Calculated properties

With PET-OMAD-S (machine-learned potential), we obtain for Al$_3$N$_2$As in I$\bar{4}$m2 ((001) biaxial strain, ε = -1.5%) a lowest Γ-point phonon frequency excluding acoustic modes (imaginary reported as negative) of 139.9 cm^-1.

Calculations on CaBi$_2$HfO$_6$ in R3 with MACE-MPA-0 (machine-learned potential) yield a lowest Γ-point phonon frequency excluding acoustic modes (imaginary reported as negative) of 67.92 cm^-1.

With PET-OMat-S (machine-learned potential), we obtain for Sc$_2$GeTe in I$\bar{4}$2d a lowest Γ-point phonon frequency excluding acoustic modes (imaginary reported as negative) of 33.83 cm^-1.

Calculations on Zn$_3$Al$_3$Si$_2$TaO$_{14}$ in P321 with MACE-MPA-0 (machine-learned potential) yield a lowest Γ-point phonon frequency excluding acoustic modes (imaginary reported as negative) of -106.2 cm^-1.